Calculated properties

* molybdenum phosphide (P-6m2), free-standing (0001) slab, 1.11 nm thick,, 7 atomic planes, Mo termination on each side, ordered O adsorption on the top surface at 5.5 atoms nm⁻²: RPBE on rescaled r2SCAN geometries (remark: not checked against measurements) energy of adsorption per oxygen atom from 1/2 O2, negative when bound, neglecting zero-point vibrations -3.84 eV
* copper (Fm-3m), free-standing (111) slab, 1.86 nm thick,, 9 layers of atoms, upper face decorated with ordered oxygen adatoms at an areal density of 9 nm⁻²: r2SCAN (remark: not checked against measurements; magnetic here, unlike the bulk, perhaps spuriously) energy of adsorption per oxygen atom from 1/2 O2, negative when bound, neglecting zero-point vibrations -1.14 eV
* molybdenum disilicide (I4/mmm), free-standing (110) slab, 1.13 nm thick,, 5 layers of atoms, upper face decorated with ordered oxygen adatoms at an areal density of 5.6 nm⁻²: RPBE on rescaled r2SCAN geometries (remark: not checked against measurements) energy of adsorption per oxygen atom from 1/2 O2, negative when bound, neglecting zero-point vibrations -2.81 eV
* ruthenium aluminide (Pm-3m), free-standing (110) slab, 2.95 nm thick,, 14 layers of atoms, upper face decorated with ordered oxygen adatoms at an areal density of 7.9 nm⁻²: RPBE on rescaled r2SCAN geometries (remark: not checked against measurements) energy of adsorption per oxygen atom from 1/2 O2, negative when bound, neglecting zero-point vibrations -2.79 eV
* scandium trialuminide (Pm-3m), free-standing (110) slab, 0.72 nm thick,, 5 atomic planes, Al termination on each side, ordered O adsorption on the top surface at 4.2 atoms nm⁻²: PBEsol on rescaled r2SCAN geometries (remark: not checked against measurements) energy of adsorption per oxygen atom from 1/2 O2, negative when bound, neglecting zero-point vibrations -4.33 eV